DFT results

orthorhombic strontium rhodium antimonide Sr2Rh3Sb4 (Fmmm, no. 69), (001)-oriented surface, 6.6 Å film by DFT-r2SCAN → γ_surf 0.31 J/m^2
tetragonal intermetallic MgSc2Fe (P4/mmm, no. 123), (110)-oriented surface, 4.4 Å film by DFT (LDA) (remark: doubtful: it includes the strain energy of another functional's geometry) → γ_surf 1.43 J/m^2
TaRu3Ge2 (P4/mmm), (101) surface, 11.4 Å film by DFT-PBEsol → γ_surf 2.22 J/m^2
rhombohedral iron copper oxide FeCuO3 (R-3, no. 148), (0001)-oriented surface, 18.2 Å film by r²SCAN+rVV10 (remark: not the ground state; doubtful: it includes the strain energy of another functional's geometry) → γ_surf 0.83 J/m^2
monoclinic cesium strontium tin sulfide Cs2SrSn2S4 (C2/m, no. 12), (110)-oriented surface, 7.9 Å film by DFT-HSE06 → γ_surf 0.14 J/m^2
Ta4NbW (P4/mmm), (110) surface, 6.9 Å film by HISS+SOC (remark: doubtful: it includes the strain energy of another functional's geometry) → γ_surf 2.91 J/m^2
tetragonal intermetallic CaAu4Cd2 (I4/mmm, no. 139), (100)-oriented surface, 3.5 Å film by DFT-HSE06 (remark: doubtful: it includes the strain energy of another functional's geometry) → γ_surf 0.97 J/m^2
tetragonal intermetallic NiAu3 (P4/mmm, no. 123), (110)-oriented surface, 8.2 Å film by DFT-HSE06 (remark: doubtful: it includes the strain energy of another functional's geometry) → γ_surf 1.19 J/m^2
monoclinic lithium calcium gallium nitride LiCaGaN2 (P2_1/c, no. 14), (010)-oriented surface, 10.3 Å film by r²SCAN+D4 → γ_surf 1.60 J/m^2
tetragonal cesium silver chloride CsAgCl2 (P4/nmm, no. 129), (100)-oriented surface, 12.4 Å film by DFT-HSE06 → γ_surf 0.15 J/m^2
YGa3Al2 (P-3m1), (11-20) surface, 6.8 Å film by r²SCAN+SOC (remark: doubtful: it includes the strain energy of another functional's geometry) → γ_surf 0.97 J/m^2
orthorhombic intermetallic MnAu2Sn6 (Immm, no. 71), (100)-oriented surface, 9.0 Å film by DFT-r2SCAN → γ_surf 0.61 J/m^2
Y5ZrSb6 (C2/m), (010) surface, 6.4 Å film by DFT-r2SCAN → γ_surf 1.18 J/m^2
trigonal cesium thorium iodide Cs2ThI6 (P-3m1, no. 164), (0001)-oriented surface, 13.7 Å film by HISS (remark: doubtful: it includes the strain energy of another functional's geometry) → γ_surf 0.02 J/m^2
orthorhombic intermetallic HfPdAu2 (Pmmn, no. 59), (001)-oriented surface, 10.0 Å film by DFT-r2SCAN → γ_surf 1.43 J/m^2
hexagonal indium vanadium selenide InVSe2 (P-6m2, no. 187), (11-20)-oriented surface, 8.2 Å film by DFT-HSE06 (remark: doubtful: it includes the strain energy of another functional's geometry) → γ_surf 0.75 J/m^2